HgLaSi in Cmcm
functional: r2SCAN
volume per atom: 24.9 A^3/atom